Computed values

| Crystal | Symmetry | Method | Compression modulus [GPa] | lab value |
|---|---|---|---|---|
| ordered Lu<sub>5</sub>BiPtSn<sub>3.5</sub>Ge<sub>1.5</sub>O<sub>21</sub> | P-3m1 | r2SCAN | 198 | - |
| Zn<sub>2</sub>InAsSe<sub>2</sub> | P3m1 | r2SCAN+rVV10 | 63 | - |
| VF<sub>3</sub> (vanadium(III) fluoride) | Cmcm | r2SCAN | 30 | - |
| TlPbAl<sub>3</sub>SiO<sub>8</sub> | Pc | r2SCAN | 71 | - |
| NbRuSi | P-62m | r2SCAN | 246 | - |
| DyAlO<sub>3</sub> (dysprosium aluminate) | P6<sub>3</sub>/mmc | r2SCAN | 193 | - |
| Si<sub>3</sub>N<sub>4</sub> (silicon nitride) | P3 | r2SCAN | 241 | Si3N4 (β, P63/m): bulk modulus = 234 GPa |
| Ca<sub>7</sub>Si<sub>16</sub>O<sub>39</sub> | P-3 | r2SCAN | 39 | - |
| Tl<sub>2</sub>Mg<sub>3</sub>Te<sub>4</sub> | P-3m1 | r2SCAN+rVV10 | 28 | - |
| Ge<sub>2</sub>Te<sub>3</sub> | R-3m | r2SCAN | 24 | - |
| SrGa<sub>4</sub>ThN<sub>6</sub> | Cm | PBEsol | 142 | - |
| ThBiSb | I4/mmm | r2SCAN+rVV10 | 75 | - |
| KNaCaCuO<sub>2</sub> | I-4m2 | r2SCAN | 56 | - |
| Mg(BF4)2 | P-3m1 | r2SCAN | 29 | - |
| TaNb<sub>2</sub>HO<sub>3</sub> | P4/mmm | r2SCAN | 269 | - |
| Sm<sub>2</sub>IrO<sub>6</sub> | I4<sub>1</sub>/a | r2SCAN | 128 | - |